Simulation summary

Within BEEF-vdW on rescaled rev-vdW-DF2 geometries, outward Cl diffusion at the Si-terminated (112) surface of tetragonal MoSi2 (chlorine at 1.2 atoms/nm², resurfacing from the most favorable site at most 2.15 Å deep to the most favorable surface site) (remark: not checked against measurements; a host atom moved far off its site; metastable, as a structure with a displaced host atom lies over 1 eV lower; a lower route may have been missed; the saddle leads to a state with a displaced host atom; not the effective barrier, as the route passes a lower minimum that would trap the atom) is found to have a saddle-point energy relative to the initial site, ZPE not included of 0.10 eV.
outward O diffusion at TaSi2(10-12) (Si-terminated) (adsorbed oxygen at 9.8 atoms per nm² (10 per cell), only the most loosely bound atom below the surface, moving from its most favorable site between 2.15 and 4.3 Å deep to the most favorable one at most 2.15 Å deep) was studied in rev-vdW-DF2 (remark: not checked against measurements; the saddle leads to a state with a displaced host atom; not the effective barrier, as the route passes a lower minimum that would trap the atom), where its saddle-point energy relative to the initial site, ZPE not included equals 0.75 eV.
P out-diffusion at the Si/Ti-terminated TiSi(210) surface (axes b < c < a, 1.0 P atoms/nm², from its most stable site 2.15 to 4.3 Å deep to that up to 2.15 Å deep) was studied in rev-vdW-DF2 (remark: not checked against measurements; metastable, as a structure with a displaced host atom lies over 1 eV lower; the saddle leads to a state with a displaced host atom; not the effective barrier, as the route passes a lower minimum that would trap the atom), where its saddle-point energy relative to the initial site, ZPE not included equals 0.78 eV.
Within RPBE on rescaled rev-vdW-DF2 geometries, outward diffusion of N at the Co/Si-terminated CoSi(100) surface (the most weakly bound atom of an adsorbed layer of 10.3 N atoms/nm² (8 per cell), with the others left on the surface, from its most stable site up to 2.15 Å deep to that on the surface) (remark: not checked against measurements; metastable, as a structure with a displaced host atom lies lower; a whole plane shifted sideways, so it may depend on the slab's size; the saddle leads to a state with a displaced host atom; not the effective barrier, as the route passes a lower minimum that would trap the atom) is found to have a saddle-point energy relative to the initial site, ZPE not included of 0.46 eV.
outward diffusive transport of sulfur at the stepped (321)-oriented Mo surface (1.8 S nm⁻², emergence from the most stable subsurface site (2.15–4.3 Å deep) to the most stable surface site) was studied in rev-vdW-DF2 (remark: not checked against measurements; metastable, as a structure with a displaced host atom lies over 1 eV lower; the saddle leads to a state with a displaced host atom; not the effective barrier, as the route passes a lower minimum that would trap the atom), where its saddle-point energy relative to the initial site, ZPE not included equals 0.19 eV.